DFT results

r2SCAN meta-GGA run on Pt2NiLa6 in P2_1/c, no. 14 finished: principal EFG component Vzz at the Ni site = 5.75 ×10²¹ V/m², asymmetry parameter of the electric field gradient at Ni = 0.15, Ni quadrupolar coupling constant CQ (absolute value) = 22.5 MHz, max. NQR freq. (Ni) = 11.3 MHz
r2SCAN meta-GGA run on AgCuOS in P21/m finished: net magnetic moment μ = 0.00 μB/atom
r2SCAN meta-GGA run on AlGa6In in P4/mmm, no. 123 finished: gallium 4p occupation number per atom = 1.8, normalized first moment of the occupied Ga 4p projected density of states about EF = -4.20 eV, aluminum 3p occupation number per atom = 1.8, normalized first moment of the occupied Al 3p projected density of states about EF = -4.85 eV
r2SCAN+rVV10 run on CaRa4S5 in R-3m, no. 166 finished: hole effective mass in the ab plane = 2.6 m0, m*h,∥c = 2.8 m0
r2SCAN+U run on Np2NaF8 in C2/m, no. 12 finished: average volume per atom = 12.7 A^3/atom
r2SCAN meta-GGA run on SnFeMg14 in P-6m2, no. 187 finished: average volume per atom = 21.6 A^3/atom
r2SCAN meta-GGA run on ZrBi6O12 in R-3, no. 148 finished: abs(m_spin) on O (SOC) = 0.13 μB, net spin magnetic moment including spin–orbit interaction = 1.93 μB per formula unit
r2SCAN+rVV10 run on C14H10BrN3O3S in P-1, no. 2 finished: average volume per atom = 11.0 A^3/atom